Computed values

Within DFT (r2SCAN), ScGaN₂ [P3m1, #156] (lattice fixed to that of GaAlN₂) (remark: without LO-TO splitting) is found to have a highest zone-center phonon of 781 cm⁻¹.